Calculated properties

transition state for diffusion of F into the Ru/Si-terminated CsCl-type RuSi(110) surface, F at 1.4 at./nm², between its strongest binding sites 0 to 2.15 Å and 2.15 to 4.3 Å under the surface / rev-vdW-DF2 / Δr$_{max}$ (host atoms): 1.16 angstrom / elastic energy of the host crystal: 3.37 eV
Cl/NbSi$_2$(10$\bar{1}$2) (Si-terminated surface), lowest-energy site at a coverage of 1.0 Cl/nm² / rev-vdW-DF2 (remark: a host atom moved far off its site) / Δr$_{max}$ (host atoms): 1.37 angstrom / elastic energy of the host crystal: 0.79 eV
Rh(100) with subsurface interstitial P, 1.7 P/nm², most stable site at a depth of 2.15–4.3 Å / rev-vdW-DF2 (remark: a host atom moved far off its site) / Δr$_{max}$ (host atoms): 1.31 angstrom / elastic energy of the host crystal: 3.05 eV
P(ads) on the Ti (0001) facet, lowest-energy site at a coverage of 1.9 P/nm² / rev-vdW-DF2 (remark: magnetic, but relaxed without spin) / Δr$_{max}$ (host atoms): 0.34 angstrom / elastic energy of the host crystal: 0.37 eV
the transition state for diffusion of S into the Al-terminated γ-TiAl(110) surface, indices of the four-atom cell, 1.5 S atoms/nm², between its most stable site up to 2.15 Å deep and that 2.15 to 5 Å deep / rev-vdW-DF2 / Δr$_{max}$ (host atoms): 0.85 angstrom / elastic energy of the host crystal: 2.96 eV
subsurface O interstitial at the Al-terminated NiAl(100) surface, most favorable subsurface site in the 2.15–4.3 Å depth range for the most weakly adsorbed atom at a coverage of 4.5 O atoms per nm² (3 per supercell), the rest left on the surface / rev-vdW-DF2 (remark: the layer reconstructs the surface, and other reconstructions may be lower; metastable, as a structure with a displaced host atom lies lower) / maximum host-atom displacement induced by all O atoms in the cell: 1.93 angstrom / energy cost of the host-lattice distortion caused by all O atoms in the cell together: 2.34 eV
P in a subsurface interstitial site below the N-terminated (10$\bar{1}$1) face of TaN in the ε phase, 1.2 P/nm², most stable site at a depth of 2.15–4.3 Å / rev-vdW-DF2 (remark: a host atom moved far off its site) / Δr$_{max}$ (host atoms): 1.36 angstrom / elastic energy of the host crystal: 5.57 eV
atomic P on the Si-terminated IrSi(011) surface, axes b < a < c, 1.3 P atoms/nm², most stable site / rev-vdW-DF2 / Δr$_{max}$ (host atoms): 0.28 angstrom / elastic energy of the host crystal: 0.66 eV
transition state for diffusion of O into the Si/Ti-terminated C54-TiSi2(131) surface, axes a < b < c, the most weakly bound atom of an adsorbed layer of 9.5 O atoms/nm² (7 per cell), with the others left on the surface, between its most stable site on the surface and that up to 2.15 Å deep / rev-vdW-DF2 / maximum host-atom displacement induced by all O atoms in the cell: 1.21 angstrom / energy cost of the host-lattice distortion caused by all O atoms in the cell together: 3.12 eV
subsurface N interstitial at the Sc-terminated ScSi(010) surface, cell axes with c < a < b, N density 1.7 nm⁻², best site 2.15 to 4.3 Å into the slab / rev-vdW-DF2 (remark: run without spin, though it may be magnetic) / Δr$_{max}$ (host atoms): 0.22 angstrom / elastic energy of the host crystal: 0.45 eV
the transition state for diffusion of F into the Si-terminated NiSi2(111) surface, the most weakly bound atom of an adsorbed layer of 5.9 F atoms/nm² (3 per cell), with the others left on the surface, between its most stable site up to 2.58 Å deep and that 2.58 to 5.16 Å deep / rev-vdW-DF2 (remark: a whole plane shifted sideways, so it may depend on the slab's size) / maximum host-atom displacement induced by all F atoms in the cell: 0.56 angstrom / energy cost of the host-lattice distortion caused by all F atoms in the cell together: 2.43 eV
transition state for diffusion of H into the ferromagnetic Ni(100) surface, 1.8 × 10¹⁴ H atoms/cm², between the preferred adsorption site and the preferred site up to 2.15 Å below the surface / rev-vdW-DF2 / Δr$_{max}$ (host atoms): 0.35 angstrom / elastic energy of the host crystal: 0.31 eV
subsurface interstitial C under the ferromagnetic Co(0001) surface, 2.1 C atoms/nm², most stable site 2.15 to 4.3 Å deep / rev-vdW-DF2 / Δr$_{max}$ (host atoms): 0.13 angstrom / elastic energy of the host crystal: 0.42 eV
F incorporated interstitially just under the mixed Si–Ti termination of Ti$_5$Si$_3$(0001), most favorable subsurface site in the 2.15–4.3 Å depth range for the most weakly adsorbed atom at a coverage of 4.2 F atoms per nm² (2 per supercell), the rest left on the surface / rev-vdW-DF2 / maximum host-atom displacement induced by all F atoms in the cell: 0.13 angstrom / energy cost of the host-lattice distortion caused by all F atoms in the cell together: 0.28 eV
F adatoms on the stepped Ir(211) surface, lowest-energy site at a coverage of 1.4 F/nm² / rev-vdW-DF2 / Δr$_{max}$ (host atoms): 0.06 angstrom / elastic energy of the host crystal: 0.09 eV
saddle point for S migration into the Ta(110) surface, S at 1.6 at./nm², between its strongest binding sites 0 to 2.15 Å and 2.15 to 4.3 Å under the surface / rev-vdW-DF2 (remark: the saddle leads to a state with a displaced host atom) / Δr$_{max}$ (host atoms): 0.78 angstrom / elastic energy of the host crystal: 3.49 eV
atomic N on the Mo/Si-terminated tetragonal MoSi2(110) surface, nitrogen overlayer of 5.6 atoms/nm² (3 per cell), most loosely bound atom at its most stable binding site, others left adsorbed / rev-vdW-DF2 / maximum host-atom displacement induced by all N atoms in the cell: 1.04 angstrom / energy cost of the host-lattice distortion caused by all N atoms in the cell together: 1.65 eV
F incorporated interstitially just under the mixed Co–Si termination of CoSi(100), F coverage of 1.3 atoms/nm², most favorable site at most 2.15 Å beneath the surface / rev-vdW-DF2 / Δr$_{max}$ (host atoms): 0.95 angstrom / elastic energy of the host crystal: 2.09 eV